DFT results

hexagonal YAl3N4 (space group P63mc) by r²SCAN -> ε_inf 4.90, min ω_opt(Γ) 135 cm^-1, max. Gamma-point phonon frequency (incl. LO/TO splitting) 838 cm^-1, mean infrared-active phonon frequency 437 cm^-1
monoclinic CuNbMoO6 (space group Cm) by r²SCAN -> ε_inf 8.71, min. optical phonon freq. -79 cm^-1, max. Gamma-point phonon frequency (incl. LO/TO splitting) 886 cm^-1, maximum refractive index n over all polarization directions 3.24, largest principal component of the Born dynamical charge on molybdenum 7.63 e
hexagonal ZnMoN2 (space group P63/mmc) by r2SCANh -> ε_inf 12.50, min ω_opt(Γ) 55 cm^-1, max. Gamma-point phonon frequency (incl. LO/TO splitting) 756 cm^-1
Bi3Fe2GaO9 (space group Cc) by HSE06, on the structure from r2SCAN+U -> ε_inf 5.94